## Sr2Sc2O5 (space group #46)
r2SCAN+rVV10 results
mass per unit volume: 4.32 g cm⁻³
formation energy with respect to competing phases: 45 meV atom⁻¹
energy of cohesion: 6.47 eV per atom

## Be2Ge2As3P (space group #5)
HSE06 results
theoretical direct gap E_g^dir: 1.68 eV

## Sr2La2O5 (space group #64)
G0W0 with the Bethe-Salpeter equation (from r2SCAN) results
theoretical exciton binding energy E_b accounted for in the optical band gap: 0.53 eV

## CuAlTeSe (space group Cc)
r2SCAN+rVV10 results
bulk modulus: 66 GPa